With G0W0 from r2SCAN (with r2SCAN's spin-orbit coupling added), we obtain for ZnTiNb2O8 (space group P2) a calculated min. direct gap (G0W0, incl. SOC) of 4.39 eV and a calculated Eg,dir − Eg (G0W0+SOC) of 0.06 eV.
With G0W0 from r2SCAN (with r2SCAN's spin-orbit coupling added), we obtain for Zn3SeS2 (space group Cc) a calculated min. direct gap (G0W0, incl. SOC) of 3.32 eV and a calculated Eg,dir − Eg (G0W0+SOC) of 0.00 eV.